DFT results

single rhenium atom on free-standing graphene with a divacancy whose 4 rim carbons each carry one H
functional: r2SCAN+rVV10
remark: this method missed its lab check; a lower state that displaces an atom of the sheet isn't counted
relative energy of the deepest site (zero: Re atom in its bulk): 5.11 eV
ΔE_min (ref. adatom on pristine sheet): -2.69 eV

one Re atom on freestanding single-layer h-BN with an isolated B monovacancy
functional: r2SCAN+rVV10
remark: this method missed its lab check
relative energy of the deepest site (zero: Re atom in its bulk): -1.12 eV
energy change on moving one Re atom from the bulk to the transition state for crossing the sheet: 0.01 eV
ΔE_min (ref. adatom on pristine sheet): -8.85 eV
energy difference between the penetration transition state and an adatom on the pristine sheet, positive if the transition state is higher: -7.73 eV

isolated Re atom on substrate-free 1T-SnS2 single layer with a cross-layer S vacancy pair on nearest-neighbour top and bottom sites
functional: r2SCAN+rVV10
remark: this method missed its lab check
relative energy of the deepest site (zero: Re atom in its bulk): 1.57 eV
ΔE_min (ref. adatom on pristine sheet): -1.67 eV

single Re atom on freestanding 1T-PtSe2 monolayer with one Se vacancy in the top Se layer
functional: r2SCAN+rVV10
remark: this method missed its lab check
energy change on moving one Re atom from the bulk to the transition state for crossing the sheet: 4.44 eV

one Re atom on substrate-free monolayer 1H-TaS2 with one vacant Ta site
functional: rev-vdW-DF2
remark: the same calculation in r2SCAN+rVV10 missed its lab check; the top is a crossing of two electronic states
energy change on moving one Re atom from the bulk to the transition state for crossing the sheet: 1.37 eV
energy difference between the penetration transition state and an adatom on the pristine sheet, positive if the transition state is higher: -0.48 eV

one Re atom on free-standing monolayer 1T-HfS2 with two S vacancies, one in each face and as close as they can be
functional: r2SCAN+rVV10
remark: this method missed its lab check
relative energy of the deepest site (zero: Re atom in its bulk): 2.30 eV
energy change on moving one Re atom from the bulk to the transition state for crossing the sheet: 3.68 eV
ΔE_min (ref. adatom on pristine sheet): -1.83 eV
energy difference between the penetration transition state and an adatom on the pristine sheet, positive if the transition state is higher: -0.44 eV